Computed values

Crystal; Symmetry; System; Theory; Remark; Substitution energy [eV]
Sc3InO6; R-3; Y-on-Sc substitution (YSc) (site 1 of 2), 1 of 12 replaced; MACE-MPA-0 (machine-learned potential); -; 0.4
B2 CoAl; Pm-3m; Sb substituting for Co, 1 in 16; SevenNet-0 (machine-learned potential); -; 2.9
ordered Ga0.75Al0.25As0.875Sb0.125; Pmm2; S-on-As substitution (SAs) (site 3 of 4), 1 of 14 replaced; HSE; doubtful: it includes the strain energy of another functional's geometry; 0.8
Cu4ZnAl; C2/m; Cd-on-Zn substitution (CdZn), 1 of 6 replaced; PET-OMat-S (machine-learned potential); -; 0.7